Calculated properties

TASK run on V_O–2H complex near the interface of a-ZrO2 on a-Al2O3, 0.1 Å deep in a-Al2O3, measured from interface 1 (remark: one site in one model; a metastable level in HSE06; the passivant doesn't stay bonded at the defect; the defect moves or rebonds away from this site; a nearby site is lower; a lower state of another sort isn't counted; its depth differs with its charge; the same calculation in HSE06 missed its lab check) finished: (+3/+2) charge transition level above the VBM of amorphous ZrO2 = 2.42 eV